crystal, symmetry, case, functional, peak thermoelectric power factor per relaxation time at 300 K [×10¹⁰ W/(m K² s)], peak thermoelectric power factor per relaxation time at 600 K [×10¹⁰ W/(m K² s)], peak thermoelectric power factor per relaxation time at 900 K [×10¹⁰ W/(m K² s)]
barium lanthanum tantalum oxide Ba2LaTaO6, C2/m, hole carriers, r2SCAN + spin-orbit coupling, 25, 38, 44